Computed values

## clean AlN(10-10), reaction N2H4(g) → NH2* + NH2* (dissociative adsorption; NH2 goes to the Al atom and NH2 to the N atom) at two bonded surface atoms (bare Al and bare N), 1.23 nm² cell
rev-vdW-DF2//r2SCAN+rVV10 results
remark: not checked against measurements
adsorption energy before reaction (negative if bound): -2.55 eV
reaction energy (from the separated reactants to the product, at the best site found): -3.05 eV

## amorphous AlOF, ligand transfer F* + B(CH3)3 → CH3* + BF(CH3)2, which hands CH3 to a top Al atom (originally bonded to 4 F and 2 O), 1.39 nm² cell
r2SCAN+rVV10 results
remark: not checked against measurements; one site of one small amorphous model; the starting site has a lower form
adsorption energy before reaction (negative if bound): -0.50 eV
reaction energy (from the separated reactants to the separated products): 0.71 eV
reaction energy (from the separated reactants to the adsorbed products, before desorption): 0.86 eV